Crystal, Symmetry, Functional, Result
ScHfZr₂, No. 123, DFT (PBEsol), lattice constant a 4.460 Å; c-axis lattice parameter 4.445 Å; mass density 7.623 g cm⁻³; nearest-neighbor distance averaged over all atoms 3.148 Å
LaTi₂Ga₂, No. 139, MS-PBEl, volume per atom 21.4 Å^3/atom